Crystal	Case	Method	Remark	Result
Si₃N₄(0001) (β phase, NH₂ coverage: 6.0 nm⁻², NH coverage: 6.0 nm⁻²)	one impact of a neutral 25 eV Ar atom, incident along the normal, on a line that passes 1.55 Å from H 0.1 Å above the top and 0.40 Å from H 0.8 Å below the top, slab at 0 K, depths below the host's highest atom, negative above it	r2SCAN molecular dynamics	one trajectory, not a mean	kinetic energy of the projectile at t = 37.1 fs 3.66 eV; kinetic energy of the projectile at t = 54.4 fs 1.80 eV; kinetic energy of the projectile at t = 91.4 fs 3.70 eV; kinetic energy of the projectile at t = 119.8 fs 4.03 eV; kinetic energy of the projectile at t = 160.8 fs 4.60 eV; kinetic energy of the projectile at t = 186.6 fs 4.65 eV
F/Si(100)-(2×1) (two F per dimer, one on each atom)	one impact of a neutral 25 eV F atom, normal incidence, b = 1.31 Å and 0.63 Å to Si atoms at 2.5 Å and 3.9 Å below the top respectively, Ts = 0 K, depth counted from the highest atom of the host, positive below	r2SCAN molecular dynamics	one trajectory, not a mean	kinetic energy of the projectile at t = 0.6 fs 25.24 eV; kinetic energy of the projectile at t = 4.5 fs 25.23 eV; kinetic energy of the projectile at t = 8.4 fs 25.25 eV; kinetic energy of the projectile at t = 12.4 fs 25.36 eV; kinetic energy of the projectile at t = 16.3 fs 25.88 eV; kinetic energy of the projectile at t = 20.1 fs 26.87 eV
GaN(0001), with three Cl for every four top Ga atoms	one impact of a neutral 35 eV Ar atom, incident along the normal, aimed at a point 0.1 Å from the highest atom, which is Cl, on a line that passes 0.13 Å from Cl 2.1 Å above the top and 0.40 Å from Ga at the top, slab at 0 K, depths below the host's highest atom, negative above it	r2SCAN molecular dynamics	one trajectory, not a mean	kinetic energy of the projectile at t = 51.2 fs 2.22 eV; kinetic energy of the projectile at t = 70.5 fs 2.30 eV; kinetic energy of the projectile at t = 91.2 fs 2.33 eV; kinetic energy of the projectile at t = 110.8 fs 2.37 eV; kinetic energy of the projectile at t = 130.5 fs 2.37 eV
fluorinated monoclinic HfO2(-111), with 18.3 F per nm², after adding 6.1 HF per nm²	one impact of a neutral 50 eV Ar atom, incident along the normal, aimed at a point 0.1 Å from the highest Hf atom, on a line that passes 1.11 Å from F 1.6 Å above the top and 1.72 Å from F 1.2 Å above the top, slab at 0 K, depths below the host's highest atom, negative above it	r2SCAN molecular dynamics	the total energy wasn't well conserved; one trajectory, not a mean	kinetic energy of the projectile at t = 27.4 fs 2.32 eV; kinetic energy of the projectile at t = 37.3 fs 10.81 eV; kinetic energy of the projectile at t = 46 fs 11.02 eV; kinetic energy of the projectile at t = 54.6 fs 11.14 eV; kinetic energy of the projectile at t = 62.9 fs 11.19 eV
tetragonal α-cristobalite SiO₂(101) with single silanols (4.9 per square nanometre) and 4.9 added HCl per square nanometre	one impact of a neutral 25 eV Ar atom, incident along the normal, aimed at a point 0.1 Å from the highest Si atom, on a line that passes 1.42 Å from Cl 2.3 Å above the top and 0.07 Å from H 0.8 Å above the top, slab at 0 K, at the moment of the greatest force on the projectile	r2SCAN molecular dynamics	the total energy wasn't well conserved; one trajectory, not a mean	projectile kinetic energy Ek 17.33 eV
(2×1)-reconstructed Si₀.₅Ge₀.₅(100) surface with every dimer atom capped by a single Cl	one impact of a neutral 50 eV Ar atom, angle of incidence 75° (normal = 0°), 1.96 Å from Cl 2.0 Å above the top and 1.78 Å from Cl 1.9 Å above the top, 0 K, depth below the topmost host atom, negative for positions above it	r2SCAN molecular dynamics	one trajectory, not a mean	kinetic energy of the projectile at t = 25.9 fs 50.10 eV; kinetic energy of the projectile at t = 30.1 fs 49.69 eV; kinetic energy of the projectile at t = 39.4 fs 46.97 eV; kinetic energy of the projectile at t = 51.4 fs 48.33 eV; kinetic energy of the projectile at t = 81.6 fs 47.60 eV; kinetic energy of the projectile at t = 112 fs 46.83 eV
clean amorphous InGaZnO₄ surface	one impact of a neutral 25 eV H atom, normal incidence, aimed 0.1 Å from the highest In atom, on a line passing 1.69 Å from O at the top and 0.10 Å from In 1.2 Å below the top, slab at 0 K, depth measured below the host's highest atom, negative above it	r2SCAN molecular dynamics	the pseudopotentials make the closest collision's repulsion too high; one trajectory, not a mean; a learned potential made the glass	kinetic energy of the projectile at t = 0.1 fs 25.04 eV; kinetic energy of the projectile at t = 1 fs 25.08 eV; kinetic energy of the projectile at t = 1.9 fs 25.12 eV; kinetic energy of the projectile at t = 2.9 fs 24.42 eV; kinetic energy of the projectile at t = 3.8 fs 13.09 eV; kinetic energy of the projectile at t = 4.4 fs 0.38 eV
clean W(100)	one impact of a neutral 25 eV He atom, normal incidence, impact parameters 1.81 and 1.89 Å to two top-layer W atoms, slab at 0 K, depth measured from the topmost host atom, positive inward	r2SCAN molecular dynamics	the total energy wasn't well conserved; one trajectory, not a mean	kinetic energy of the projectile at t = 12.2 fs 16.38 eV; kinetic energy of the projectile at t = 14.5 fs 16.43 eV; kinetic energy of the projectile at t = 24.6 fs 0.74 eV; kinetic energy of the projectile at t = 38.6 fs 13.85 eV; kinetic energy of the projectile at t = 75.2 fs 6.30 eV; kinetic energy of the projectile at t = 122.8 fs 1.81 eV